DFT results

[r2SCAN+rVV10] Ca2La3Bi3 (P63/mcm, No. 193): elastic constant C11 = 94.8 GPa, elastic constant C12 = 42.2 GPa, elastic constant C13 = 17.8 GPa, elastic constant C33 = 84.5 GPa, elastic constant C44 = 20.7 GPa
[DFT-r2SCAN] Ti2Zn3Ga (Pmm2): DOS at EF = 0.54 per eV per atom
[DFT-r2SCAN] KNa2PO3S (Cm): E(VB) − E(VB−1) = 0.08 eV
[DFT-r2SCAN] K3Cr4O12(PO4) (Cc): r²SCAN energy gap without spin-orbit interaction = 3.10 eV
[DFT-r2SCAN] Cs2H2SiP4O14 (P-1, No. 2): formation energy relative to the convex hull = 0.0 meV per atom, atomisation energy per atom = 5.10 eV/atom, ρ = 3.18 g/cm³
[r2SCAN+rVV10 shifted to the HSE06 gap] Rb4K2BiAs (P-6m2): refractive index extrapolated to infinite wavelength = 2.70, clamped-ion dielectric permittivity ε(∞) = 7.31, real part of the complex refractive index at 589 nm = 2.41, long-wavelength Δn = 0.192, Δn at 589 nm = 0.284, E_onset (direct absorption, α = 1/μm) = 0.69 eV
[r2SCAN+U] SrCdMnF6 (P42nm, No. 102): effective DOS Nv (T = 300 K) = 1.1e+21 cm^-3, E(VB) − E(VB−1) in the spin channel of the valence-band maximum = 0.00 eV, absolute energy difference between the majority- and minority-spin VBMs = 2.60 eV
[r2SCAN+rVV10] Rb2GeO2Se (C2/m, No. 12): volume per atom = 24.7 Å³/atom